| compound | system | functional | remark | He ion energy at which the maximum energy transfer equals the threshold recoil energy [eV] | Ne ion energy at which the maximum energy transfer equals the threshold recoil energy [eV] | Ar ion energy at which the maximum energy transfer equals the threshold recoil energy [eV] | Kr ion energy at which the maximum energy transfer equals the threshold recoil energy [eV] | Xe ion energy at which the maximum energy transfer equals the threshold recoil energy [eV] | threshold electron energy for knock-on ejection [keV] |
|---|---|---|---|---|---|---|---|---|---|
| initially bare Si(100), with buckled dimers (p(2×2)), then modified (added F: 3.4 per nm²) | recoil ejection of F from the surface, kick along the outward normal to the F atom, which has 1 F-Si bond to the surface and is outermost, 1.18 nm² cell at 0 K | r²SCAN molecular dynamics | this method missed its lab check on differences between elements' cohesive energies; from the kinematics of one elastic head-on hit from behind, so not a sputtering threshold | 11.7 | 6.74 | 7.71 | 11.2 | 15.3 | 55.3 |